DFT results

TiVO4, (010) film, about 8 Å thick ({100} on the underlying tetragonal axes), with Se for the outermost O | PBEsol | average DOS within approximately ±0.2 eV of the Fermi level: 0.499 states/eV per atom | spin polarization near the Fermi level: 76.11 % | highest spin magnetic moment among all atomic sites: 0.863 μ_B
zincblende ZnTe, point defect Pd_{Zn}, on 1 of 16 sublattice sites | PET-OMat-S (machine-learned potential) | energy of substitution: 1.29 eV
Ni₄Au (C2/m) | PBEsol (remark: doubtful: it relaxed to a cell whose proportions differ from the given one's by over 8%) | bulk elastic modulus: 210 GPa
PdSnSe₄ (C2/m), atomically thin sheet, 1L | HSE06+D3 | mean NN distance: 2.537 Å | thickness excluding van der Waals radii: 2.999 Å | lattice parameter along the a axis: 3.744 Å | unit-cell edge length b: 6.430 Å
PbBiO₂Cl (P2₁/m), point defect As_{Bi}, on 1 of 8 sublattice sites | HSE06 | energy of substitution: 0.51 eV
VFe2Zn3 (P4/mmm) | HISS (remark: doubtful: the cell isn't fully relaxed) | average volume per atom: 14.1 Å3/atom
Mg₃Pd₄Al (I4/mmm), neutral point defect Al_{Pd}, 32-atom supercell, referenced to the pure elements | r2SCAN+rVV10 | E_form: 1.41 eV
Zr₅ZnSb₃ (P6₃/mcm), neutral point defect Zn_{Zr} (8-fold site), supercell of 36 atoms | r²SCAN | average DOS within approximately ±0.4 eV of the Fermi level: 0.493 states/eV per atom